Computed values

formula & space group & system & method & remark & result \\
\hline
LuInGa & P-6m2 & - & PBEsol & - & polycrystalline shear wave velocity 1.968 km/s; Debye temperature ΘD from the average sound velocity 236.9 K \\
CdAgPdBa & R3m & - & r2SCAN & - & mass per unit volume 7.148 g/cm3; average nearest-neighbor distance ⟨dNN⟩ 2.888 Å; a-axis length 4.754 Å; unit-cell edge length c 16.52 Å; ⟨d⟩ from the Cd site to its 6 NNs 2.792 Å \\
InAlSb2 & P-4m2 & -1.6% biaxial strain in the (001) plane & HSE06 & - & out-of-plane strain normal to (001) 1.558 % \\
VNb3O10 & Pm & - & OFR2 & - & hole effective mass (harmonic mean over directions) 2.143 m0 \\
AlB2N2P & I-4m2 & - & PET-OMAD-S (machine-learned potential) & - & E_form -0.67 eV atom⁻¹ \\
HfCdAg2Se2Te2 & Fmm2 & - & r2SCAN & - & lowest optical phonon frequency at Γ (imaginary shown as negative) 26.97 1/cm \\
Cu2SiO3 & Imm2 & - & PET-OMat-S (machine-learned potential) & - & lowest optical phonon frequency at Γ (imaginary shown as negative) -67.94 1/cm \\
MoAs & P4/nmm & - & PET-OMAD-S (machine-learned potential) & - & lowest optical phonon frequency at Γ (imaginary shown as negative) 125.7 1/cm \\
RuMn4Ta & F-43m & - & WC & - & average volume per atom 12.1 Å3/atom \\
PdPt5Ag2 & Immm & - & rMS-RPBEl & - & average volume per atom 15.3 Å3/atom \\
ScBr2I & P63/mmc & with the lattice vectors of TlBr2I & HISS & doubtful: the gap is so narrow that the bands may be crossed or inverted & calculated E_gap 0.14 eV \\
FeB4 & Immm & - & r2SCAN & - & lowest optical phonon frequency at Γ (imaginary shown as negative) 397.5 1/cm \\
SrPbSn2O6 & R3 & - & r2SCAN & doubtful: two programs disagree under PBEsol & mass per unit volume 6.891 g/cm3 \\
AlWTi2 & Fm-3m & - & r2SCAN & - & e-ph coupling constant 0.429; electron mean free path at 300 K 4.054 nm \\
TiRh7 & Fm-3m & +1% biaxial strain in the (001) plane & PET-MAD-S 1.6 (machine-learned potential) & - & strain energy Es 2.970 meV per atom; mean biaxial stress (tension positive) 3.442 GPa \\
PtTa & P4/mmm & - & PBEsol & - & E_form -0.67 eV atom⁻¹ \\
W3TaC2N2 & P3m1 & - & MS0 & - & average DOS within approximately ±0.2 eV of the Fermi level 0.305 states/eV per atom \\
Ti6Nb2VZn3 & Cmmm & +1.2% biaxial strain in the (001) plane & HSE06 & - & average DOS within approximately ±0.4 eV of the Fermi level 0.975 states/eV per atom; strain energy Es 1.945 meV per atom; mean biaxial stress (tension positive) 1.537 GPa \\
BaGe2O3 & Imma & - & PBEsol & - & polycrystalline shear wave velocity 1.691 km/s; Debye temperature ΘD from the average sound velocity 215.1 K \\
Ru2Nb & P63/mmc & - & PBEsol & - & average volume per atom 14.7 Å3/atom \\
CdSiF6 & Fm-3m & - & PBEsol & - & Voigt–Reuss–Hill shear modulus 25.51 GPa; VRH Young's modulus 69.35 GPa; C11 180.4 GPa; C12 32.84 GPa; C44 10.11 GPa \\
Hf2ZrTi3N6 & C2/m & - & LDA & doubtful: it includes the strain energy of another functional's geometry & E_form -2.15 eV atom⁻¹ \\
Bi2Te2O7 & C2/m & +2% strain along [100], no Poisson relaxation & PBEsol & - & calculated E_gap 2.54 eV \\
Cd4BeMgSe2Te4 & C2 & - & PBEsol & - & electron effective mass m* 0.10 m0 \\
LaCaS2 & P4/mmm & - & LDA & without LO-TO splitting & highest optical phonon frequency at Γ 287 1/cm \\
SnHfS2Te2 & P3m1 & +1% axial strain in the [11-20] direction & r2SCAN+D3(BJ) & - & average DOS within approximately ±0.2 eV of the Fermi level 0.183 states/eV per atom; strain energy Es 0.675 meV per atom; uniaxial stress σ (positive in tension) 0.752 GPa \\
GaAl4P5 & I-4 & -0.5% biaxial strain in the (110) plane & r2SCAN+D3(BJ) & - & relative permittivity εr (electronic contribution, averaged over directions) 7.694; isotropically averaged refractive index n(λ → ∞) 2.774 \\
Ga3PdSr2 & P-6m2 & - & PET-OMat-S (machine-learned potential) & - & E_form -0.57 eV atom⁻¹ \\
Ca5SrP3At3 & Cm & under 1.5 GPa pressure & HSE06 & - & calculated Eg (direct) 2.694 eV \\
AuNa3Te2 & R-3c & - & PET-OMat-S (machine-learned potential) & - & average volume per atom 32.1 Å3/atom \\
CuAu2Ti & P4mm & - & PBEsol & without LO-TO splitting & highest optical phonon frequency at Γ 225 1/cm \\
ZrTaSi4 & Cm & - & r2SCAN & - & mass per unit volume 6.159 g/cm3; average nearest-neighbor distance ⟨dNN⟩ 2.603 Å; a-axis length 9.544 Å; cell length b 2.820 Å; unit-cell edge length c 8.529 Å; lattice angle β of the conventional cell 115.4 degrees \\